DFT results

near-interfacial V_O defect with one N atom added, a-La$_{2}$O$_{3}$ on a-SiO$_{2}$, 1.8 Å from interface 1 on the amorphous La$_{2}$O$_{3}$ side
functional: r2SCAN
remark: one site in one model; a metastable level in HSE06; includes a wider rearrangement of the stack; the same calculation in HSE06 missed its lab check
transition level above valence band of amorphous La2O3 (+2/+1): 1.37 eV
transition level above valence band of amorphous La2O3 (+1/0): 2.34 eV

vacant O site near the boundary between non-crystalline La$_{2}$O$_{3}$ and non-crystalline HfO$_{2}$, site in the amorphous HfO$_{2}$ film, 1.2 Å off interface 2, bonds to 3 hafnium and 1 lanthanum
functional: TASK
remark: one site in one model; a metastable level in HSE06; the glass itself may hold the carrier; a lower structure may be missing; the same calculation in HSE06 missed its lab check
transition level above valence band of amorphous La2O3 (+2/+1): 4.01 eV